Simulation summary

| compound | space group | method | remark | result | observed |
|---|---|---|---|---|---|
| rhombohedral K4H2Se | #166 | r²SCAN+rVV10 | - | volume 33 Å³ per atom | - |
| hexagonal SrHgGa | #194 | DFT-r2SCAN | - | magnetic moment 0.0 μB per atom | - |
| Ti3RuPd4 | P4/mmm | DFT-r2SCAN | - | shear modulus 62 GPa; Young's modulus 169 GPa | - |
| orthorhombic Li2AuTaTe4 | #23 | r²SCAN+rVV10 | - | theoretical band gap of a free layer 1.52 eV | - |
| monoclinic Hf4Ta2O13 | #5 | DFT-HSE06 | - | theoretical least direct gap 5.16 eV; density 10.65 g/cm³; energy above competing phases 27 meV/atom | - |
| triclinic CuMn4Ge3O12 | #1 | DFT-r2SCAN | the magnetic order is undecided | magnetic moment 0.1 μB per atom | - |
| monoclinic SrP2O6 | #9 | DFT-r2SCAN | - | density 3.22 g/cm³; energy above competing phases 72 meV/atom; cohesive energy 5.51 eV/atom | SrP2O6 (amorphous): density = 3.2 g/cm³ |
| trigonal Rb2Na4O3 | #164 | r²SCAN+U | - | density 3.01 g/cm³; energy above competing phases 33 meV/atom | - |